{"formula": "SnSi7C8", "sg": "R3m", "xc": "PBEsol+D3(BJ)", "calculated smallest valence-to-conduction band gap at the same k-point [eV]": 1.984}
{"formula": "Ga₆Al₂P₇As", "sg": "No. 156", "case": "+0.75% biaxial strain parallel to (0001)", "xc": "r²SCAN", "calculated smallest valence-to-conduction band gap at the same k-point [eV]": 1.589}
{"formula": "ScInN₂", "sg": "No. 164", "xc": "PBE", "calculated smallest valence-to-conduction band gap at the same k-point [eV]": 1.161}
{"formula": "TiSiO₄ (titanium orthosilicate)", "sg": "No. 216", "xc": "PBE", "calculated smallest valence-to-conduction band gap at the same k-point [eV]": 4.213}
{"formula": "GeSi₅", "sg": "No. 51", "case": "uniaxially strained by -0.8% along [010]", "xc": "GLLB-SC", "calculated smallest valence-to-conduction band gap at the same k-point [eV]": 1.013}
{"formula": "W₄SeTe₇", "sg": "No. 6", "xc": "PBE0@PBE", "calculated smallest valence-to-conduction band gap at the same k-point [eV]": 1.785}
{"formula": "In5GaP6", "sg": "P3m1", "case": "-1.5% uniaxial strain along [0001]", "xc": "PBE", "calculated smallest valence-to-conduction band gap at the same k-point [eV]": 0.572}
{"formula": "HfTiS2Se2", "case": "sheet, +1% uniaxial strain along a shortest lattice vector", "xc": "PBEsol", "calculated smallest valence-to-conduction band gap at the same k-point [eV]": 0.172}